harmonic transition-state theory on rev-vdW-DF2 gives the elementary step cyclo[C(CH2CH2)CHCHCHCHCH]* → cyclo[C(CHCH2)CHCHCHCHCH]* + H* on the Ru(10-15) surface (remark: this method missed its lab check on barriers) a log10 k_f(200 °C) in s⁻¹ of 9.8, a log10 k_f(300 °C) in s⁻¹ of 10.4, a log10 k_f(400 °C) in s⁻¹ of 10.8 and a log₁₀(k_−1/s⁻¹), reverse step, per site with θ = 1 for each reacting adsorbate, T = 300 °C of 2.6.
harmonic transition-state theory on rev-vdW-DF2 gives the elementary step MoO(CH2CHCH2)* + * → Mo(CH2CHCH2)* + O* on Mo(321) (remark: this method missed its lab check on barriers) a log10 k_f(200 °C) in s⁻¹ of 8.2, a log10 k_f(300 °C) in s⁻¹ of 9.0, a log10 k_f(400 °C) in s⁻¹ of 9.6 and a log₁₀(k_−1/s⁻¹), reverse step, per site with θ = 1 for each reacting adsorbate, T = 300 °C of 7.6.